SrAl (10$\bar{1}$0) surface (space group P6$_3$/mmc), film thickness 11.6 Å / PBEsol / DOS within ~0.2 eV of E$_F$: 0.927 states/eV per atom
FeNi6 (space group I4/mmm), (100) surface, 6.1 Å film / PBEsol / DOS within ~0.2 eV of E$_F$: 1.426 states/eV per atom / near-E$_F$ spin polarization: -77.69 % / largest atomic spin magnetic moment: 2.914 Bohr magnetons
BaPt$_4$In$_6$ (100) surface (space group I$\bar{4}$2m), film thickness 10.6 Å / PBEsol / DOS within ~0.2 eV of E$_F$: 0.589 states/eV per atom
Ti$_3$RuZn$_2$ (110) surface (space group P4/mmm), film thickness 10.9 Å / HSE06 / DOS within ~0.2 eV of E$_F$: 0.636 states/eV per atom
ThCd$_2$ (11$\bar{2}$0) surface (space group P6/mmm), film thickness 5.0 Å / BEEF-vdW (remark: doubtful) / DOS within ~0.2 eV of E$_F$: 1.249 states/eV per atom
Ga₄Mn₂Y(101) (space group I4/mmm, no. 139), 8.0-Å-thick slab / r2SCAN / DOS within ~0.2 eV of E$_F$: 0.524 states/eV per atom / near-E$_F$ spin polarization: -29.91 % / largest atomic spin magnetic moment: 4.179 Bohr magnetons
Ti$_2$VMoC$_4$ (11$\bar{2}$0) surface (space group R3m), film thickness 4.5 Å / r2SCAN+SOC / DOS within ~0.2 eV of E$_F$: 0.447 states/eV per atom
WMo$_2$O$_8$ (space group P$\bar{3}$m1), ultrathin sheet, 1-layer slab / MS1 / DOS within ~0.2 eV of E$_F$: 0.247 states/eV per atom
HfZrCTe (space group P-3m1), (11-20) surface, 5.2 Å film / r2SCAN / DOS within ~0.2 eV of E$_F$: 0.579 states/eV per atom
Ti$_6$CoCu (space group I4/mmm) / N12 / DOS within ~0.2 eV of E$_F$: 1.108 states/eV per atom
Hf$_2$CrB$_6$ (space group P6/mmm) / PBEsol / DOS within ~0.2 eV of E$_F$: 0.258 states/eV per atom / near-E$_F$ spin polarization: 42.87 % / G$_{Hill}$: 227.3 GPa / E$_{VRH}$: 525.1 GPa / elastic tensor component C$_{11}$: 608.1 GPa / elastic tensor component C$_{12}$: 83.97 GPa
ScPtAl (001) surface (space group Pnma), film thickness 15.0 Å / r2SCAN+SOC / DOS within ~0.2 eV of E$_F$: 0.533 states/eV per atom
Mg2La3In (space group P4/mmm) / HSE06 / DOS within ~0.2 eV of E$_F$: 0.963 states/eV per atom
Sc$_3$SeS$_2$ (100) surface (space group Immm), film thickness 3.7 Å / HSE06 / DOS within ~0.2 eV of E$_F$: 0.409 states/eV per atom
Zr$_3$Se$_4$ (space group C2/m) / HSE06 / DOS within ~0.2 eV of E$_F$: 0.447 states/eV per atom
Hf$_3$Co$_2$Cu (110) surface (space group P4/mmm), film thickness 8.9 Å / HSE06 / DOS within ~0.2 eV of E$_F$: 0.525 states/eV per atom
CaLa2Pt2PdSn3 (space group Amm2) / r2SCAN / DOS within ~0.2 eV of E$_F$: 0.372 states/eV per atom
Y$_2$Fe$_2$CSn$_2$ (010) surface (space group C2/m), film thickness 6.1 Å / PBEsol / DOS within ~0.2 eV of E$_F$: 0.881 states/eV per atom / near-E$_F$ spin polarization: 1.74 % / largest atomic spin magnetic moment: 1.439 Bohr magnetons
Ag$_2$Al (space group C2/m) / HSE06 / DOS within ~0.2 eV of E$_F$: 0.247 states/eV per atom
RuCoNi (space group C2/m), (100) surface, 15.7 Å film / HISS / DOS within ~0.2 eV of E$_F$: 0.298 states/eV per atom / near-E$_F$ spin polarization: -13.22 % / largest atomic spin magnetic moment: 2.086 Bohr magnetons
CoCrP$_2$ (001) surface (space group P2$_1$/m), film thickness 5.8 Å / HSE06 / DOS within ~0.2 eV of E$_F$: 0.147 states/eV per atom / near-E$_F$ spin polarization: 55.62 % / largest atomic spin magnetic moment: 2.864 Bohr magnetons
Lu$_2$Ni$_2$In (100) surface (space group P4/mbm), film thickness 3.6 Å / HSE06 / DOS within ~0.2 eV of E$_F$: 0.524 states/eV per atom
Ti$_7$Nb$_3$ (100) surface (space group C2/m), film thickness 13.0 Å / HSEsol / DOS within ~0.2 eV of E$_F$: 1.060 states/eV per atom
VNiSi (010) surface (space group Pnma), film thickness 5.3 Å / PBEsol (remark: doubtful) / DOS within ~0.2 eV of E$_F$: 0.977 states/eV per atom / near-E$_F$ spin polarization: 17.27 % / largest atomic spin magnetic moment: 1.150 Bohr magnetons